Computed values

| Crystal | Space group | Functional | Remark | Result |
|---|---|---|---|---|
| tetragonal BiGdRa2O6 | P4/mmm | r2SCAN meta-GGA | the magnetic order is undecided | net spin moment 0.67 μB per atom |
| tetragonal Fe6Hf2Sc | I41/amd | r2SCAN meta-GGA | - | volumetric mass density 9.39 g/cm3; E_hull (compound itself excluded from the hull) -1 meV/atom; E_coh 5.21 eV/atom; D(E_F) 0.44 per eV per atom |